First-principles data

potassium iridium bromide (K3IrBr6) [P21/c], Mössbauer signal from 193Ir nuclei by r2SCAN+rVV10 → quadrupolar splitting for Ir 0.27 mm/s, electric field gradient Vzz at Ir 1.76 ×10²¹ V/m², asymmetry parameter η of the Ir EFG tensor 0.20
intermetallic CaCoIr [Imma], Mössbauer signal from 193Ir nuclei by r²SCAN → quadrupolar splitting for Ir -3.50 mm/s, electric field gradient Vzz at Ir -22.6 ×10²¹ V/m², asymmetry parameter η of the Ir EFG tensor 0.20
BaRhAuSb2 [P4/nmm], 197Au Mössbauer spectrum by r2SCAN+rVV10 → quadrupolar splitting for Au -0.96 mm/s, electric field gradient Vzz at Au -9.04 ×10²¹ V/m², asymmetry parameter η of the Au EFG tensor 0.00
hafnium iridium telluride (Hf6IrTe2) [P-62m], Mössbauer signal from 193Ir nuclei by r²SCAN → quadrupolar splitting for Ir 4.50 mm/s, electric field gradient Vzz at Ir 29.2 ×10²¹ V/m², asymmetry parameter η of the Ir EFG tensor 0.00
intermetallic TiNiIrPt [Pmmm], Mössbauer signal from 193Ir nuclei by r²SCAN → quadrupolar splitting for Ir 2.11 mm/s, electric field gradient Vzz at Ir 12.1 ×10²¹ V/m², asymmetry parameter η of the Ir EFG tensor 0.91
LaMg2Au2Sn2 [R-3m], 197Au Mössbauer spectrum by r²SCAN → quadrupolar splitting for Au 0.41 mm/s, electric field gradient Vzz at Au 3.85 ×10²¹ V/m², asymmetry parameter η of the Au EFG tensor 0.00
rubidium gold protactinium telluride (RbAuPaTe3) [Cmcm], Mössbauer signal from 197Au nuclei by r2SCAN+rVV10 → quadrupolar splitting for Au -0.53 mm/s, electric field gradient Vzz at Au -4.96 ×10²¹ V/m², asymmetry parameter η of the Au EFG tensor 0.05
La8IrAs3Te4 [R-3m], Mössbauer signal from 193Ir nuclei by r2SCAN+rVV10 → quadrupolar splitting for Ir 0.22 mm/s
CaIrF6 [R-3], 193Ir Mössbauer spectrum by r²SCAN → quadrupolar splitting for Ir 7.10 mm/s, electric field gradient Vzz at Ir 46.0 ×10²¹ V/m², asymmetry parameter η of the Ir EFG tensor 0.00
IrPtB [P21/m], 193Ir Mössbauer spectrum by r²SCAN → quadrupolar splitting for Ir 0.58 mm/s, electric field gradient Vzz at Ir 3.52 ×10²¹ V/m², asymmetry parameter η of the Ir EFG tensor 0.67
scandium iridium silicide (Sc4Ir2Si) [R-3m], Mössbauer signal from 193Ir nuclei by r²SCAN → quadrupolar splitting for Ir -1.01 mm/s, electric field gradient Vzz at Ir -6.53 ×10²¹ V/m², asymmetry parameter η of the Ir EFG tensor 0.00
copper indium iridium oxide (Cu2InIrO6) [C2/c], Mössbauer signal from 193Ir nuclei by r²SCAN → quadrupolar splitting for Ir 2.13 mm/s, electric field gradient Vzz at Ir 12.7 ×10²¹ V/m², asymmetry parameter η of the Ir EFG tensor 0.75